First-principles data

The (100) surface plane of Cd₂HgTe₃ [I-4m2] (9.4 Å slab) was studied in HSE06@PBE, where its electron affinity equals 3.96 eV.

A neutral In-on-Al antisite defect (In_Al) in InAlP₂ [P-4m2] (supercell size: 32 atoms) was studied in r2SCAN, where its mean outward shift of the defect site's first shell of neighbours equals 0.138 Å and its largest shift of a host atom equals 0.141 Å.

Measurements on bulk Y (α, P63/mmc) find a band gap of 0 eV (a metal, no gap). The (10-10) surface plane of hexagonal close-packed Y (9.3 Å slab) was studied in r²SCAN+rVV10, where its calculated band gap equals 0.00 eV.

Within LDA, the (100) surface plane of LiTaO₃ [Cmcm] (9.9 Å slab) is found to have an electron affinity of 4.65 eV.

Al₃InAs₄ [P-43m] was studied in HSE06@PBE, where its calculated band gap equals 2.15 eV.

Within PBEsol, the (11-20) surface plane of PdNiBi₂ [P-3m1] (6.3 Å slab) is found to have a work function of 4.46 eV.

Within PBEsol, a neutral N-site vacancy (V_N) (next to 3 Hf and 3 Ti) in Hf₂TiN₃ [P-3m1] (supercell size: 24 atoms) is found to have a density of states within about 0.4 eV of the Fermi level of 0.371 states/eV per atom.

The (110) surface of β1-Cu3Al [Fm-3m] (6.2 Å film) was studied in LDA, where its density of states within about 0.2 eV of the Fermi level equals 0.329 states/eV per atom.

N incorporated on the O sublattice (N_O) (next to 1 Ru) in KLaRuO₄ [I4mm] (25% N-doped, under +3% (001) epitaxial strain) was studied in PBEsol, where its lattice constant a equals 3.970 Å, its lattice constant c equals 12.22 Å, its mean distance from the doped site to its nearest neighbour equals 1.834 Å and its change in volume per atom equals -0.403 %.

Within r2SCAN, the (11-20) surface plane of HfSiC₂ [P3m1] (6.7 Å slab) is found to have an ionization potential of 3.83 eV.

Sb incorporated on the W sublattice (Sb_W) in WMoN₂ [P6₃/mmc] (1 of 8 replaced) was studied in PET-MAD-S 1.6 (machine-learned potential), where its substitution energy equals 4.63 eV.

Within LDA, the (100) surface plane of FeCoNi [Imm2] (3.6 Å slab) (remark: doubtful) is found to have a density of states within about 0.2 eV of the Fermi level of 1.329 states/eV per atom, a spin polarisation near the Fermi level of -70.11 % and a largest spin moment on one atom of 2.704 μB.